Computed values

Calculations on the helium–iridium neutral-atom pair in isolation (lowest-lying state found, measured from the free-atom dissociation limit) with scalar-relativistic CCSD(T) (remark: not checked against measurements; lacks spin-orbit coupling, which matters here) yield an interaction energy (2.4 Å apart) of 0.420 eV, an interaction energy (2.6 Å apart) of 0.176 eV and an interaction energy (2.8 Å apart) of 0.098 eV. Calculations on the reaction EtSH → SH* + C2H5* (EtSH = ethanethiol) on clean TiN(100) (1.16 nm² periodic slab model) with RPBE//r2SCAN+rVV10 (remark: not checked against measurements) yield a reaction energy (from the separated reactants to the adsorbed products) of -0.23 eV. With r2SCAN+SOC + Boltzmann transport with a constant mean free path, we obtain for Nb3Si2 (No. 127) (at the r2SCAN equilibrium geometry) (remark: the same calculation in r2SCAN missed its lab check) an ordinary weak-field Hall coefficient at 295 K (negative if electron-like) (field along a) of -2.31 ×10⁻¹⁰ m³/C, an ordinary weak-field Hall coefficient at 295 K (negative if electron-like) (field along c) of -4.09 ×10⁻¹⁰ m³/C and an ordinary weak-field Hall coefficient at 295 K (negative if electron-like) (averaged over directions) of -2.91 ×10⁻¹⁰ m³/C. Calculations on a Ta(i) center in ζ-Nb2O5 (chemical potentials referenced to the elemental phases) with r2SCAN with HSE06 band edges (remark: a lower state may be missing; an unsure finite-size correction; the guest may have taken a host atom's site; not checked against measurements) yield a formation energy with Fermi level in mid gap of -8.17 eV and a most stable charge with Fermi level in mid gap of 5 e. Calculations on an isolated slab with 7 metal-atom layers built from bulk P42/nmc HfO2 in the (100) orientation (Miller indices referred to a 3.6 × 3.6 × 5.2 Å cell, clean surface) with r2SCAN+rVV10 (remark: not checked against measurements) yield a polar displacement of the cations relative to the anions in the film's middle (in-plane magnitude) of 0.101 Å and a polar displacement of the cations relative to the anions in the film's middle (out-of-plane magnitude) of 0.000 Å. Calculations on Ti on Al's site in wurtzite AlN (P63mc) (charge +1) with DFT-HSE06 yield a distance from Ti to N (the 3 nearest N) of 1.91 Å, a stretching force constant between Ti and N (the 3 nearest N) of 13.4 eV/Å², a distance from Ti to N (the 4th nearest N) of 1.92 Å and a stretching force constant between Ti and N (the 4th nearest N) of 11.6 eV/Å². With rev-vdW-DF2, we obtain for solid Al(CH2SiMe3)3 (CH2SiMe3 has SMILES C[Si](C)(C)[CH2-]) (molecular crystal, space group P-1, Z = 2 in the primitive cell, hypothetical structure based on the In analogue) a mean Al-C bond length of 2.004 Å, a shortest intermolecular C-H contact of 2.70 Å, a shortest intermolecular H-H contact of 2.15 Å, a shortest intermolecular C-C contact of 3.39 Å and a shortest intermolecular Al-Al contact of 2.83 Å. Calculations on In on Si's site next to N on Si's site in diamond cubic Si (Fd-3m) (in its lowest form at each charge) with DD-r2SCAN yield a lowest principal value of the elastic dipole (positive if it expands the crystal) (charge 0) of -9.6 eV, a middle principal value of the elastic dipole (positive if it expands the crystal) (charge 0) of -9.6 eV and a highest principal value of the elastic dipole (positive if it expands the crystal) (charge 0) of -6.3 eV. Calculations on the reaction [C4H10N]* + MoO2Cl2 → Cl* + [C4H10N]MoO2Cl at a full inhibitor layer of butylamine (bound by BuNH2 + OH* → C4H10N* + H2O; 3.6 per nm²) on amorphous Al2O3 with 7.2 OH per nm² (1.11 nm² cell, gas at 10 Pa) with transition-state theory on rev-vdW-DF2//r2SCAN+rVV10 (remark: not checked against measurements; from a constrained structure, not a true saddle; one patch of a glass that a learned potential made; the separated products may be too high; the slab has a lower form; with estimated vibrations) yield a log10 of the net rate per site in s⁻¹, ignoring competing reactions (250 °C) of -8.0, a log10 of the net rate per site in s⁻¹, ignoring competing reactions (400 °C) of -6.4 and a log10 of the net rate per site in s⁻¹, ignoring competing reactions (550 °C) of -5.3. With LAK on r2SCAN geometries, we obtain for a Zn atom (bonded to 3 O; 3.58 Å from the defect) at interstitial H (charge -1; as a hydroxyl; nearest metals Zn at 2.4 Å, In at 2.7 Å, In at 2.8 Å, Zn at 2.9 Å and In at 2.9 Å) in amorphous InGaZnO4 with a low mass density of 4.75 g cm⁻³ (remark: such values missed their lab check; a learned potential made the glass; metals trap two of the electrons, and in HSE06 such forms are almost never as stable as charge +1; includes a lasting rearrangement of the glass) a quadrupole coupling C_Q of ⁶⁷Zn of 53.9 MHz. With DFT-HSE06, we obtain for Ag(i) diffusion in zinc-blende SiGe (an ordered alloy, path: the lowest for long-range travel, charge +1) (remark: not checked against measurements) a migration barrier of 0.44 eV, a migration volume (positive if pressure raises the barrier) of 3.3 Å³, a slope of the migration barrier with tensile biaxial strain in the (001) plane of -23 meV/%, a slope of the migration barrier with tensile strain under uniaxial stress along [110] (minimum over orientations) of -29 meV/% and a slope of the migration barrier with tensile strain under uniaxial stress along [110] (maximum over orientations) of 7 meV/%. Calculations on the tetragonal polymorph of ZrO2 (P42/nmc) with cerium replacing 37.5% of the host cations (0 GPa, Zr20Ce12O64 quasirandom supercell, single configuration) with DFT (LDA) yield a shortest edge of the pseudocubic cell of 5.158 Å, a middle edge of the pseudocubic cell of 5.161 Å and a longest edge of the pseudocubic cell of 5.188 Å. Calculations on interstitial H next to interstitial O in β-Ga2O3 (C2/m) (charge -1, atom: O with 1 H at 0.99 Å, 3 Ga at 1.90 to 2.14 Å and 4 O at 2.29 to 2.39 Å, part of the defect) with PBEsol ΔSCF on r2SCAN geometries (remark: such values missed their lab check) yield a core-level O 1s binding-energy shift (relative to the mean over O's sites in the perfect crystal) of -0.83 eV. With r2SCAN-D4//PBE0-D3(BJ), we obtain for the gas-phase reaction BMe2(NHMe) → BHMe2 + HN=CH2 (remark: not checked against measurements) a reaction enthalpy at 298 K of 251.0 kJ/mol. With optB88-vdW//rev-vdW-DF2, we obtain for (CH3)2NNH2* on the Mo/N-terminated β-Mo2N(001) surface (remark: the same calculation in rev-vdW-DF2 missed its lab check on binding energies) a harmonic free energy of adsorption at 10 Pa (200 °C) of -0.49 eV, a harmonic free energy of adsorption at 10 Pa (300 °C) of -0.22 eV and a harmonic free energy of adsorption at 10 Pa (400 °C) of 0.06 eV. With DFT (LDA), we obtain for zinc blende AlN with Sc on 16.7% of the cation sites (stress-free, one quasi-random Al40Sc8N48 cell) a lattice constant a of 4.419 Å.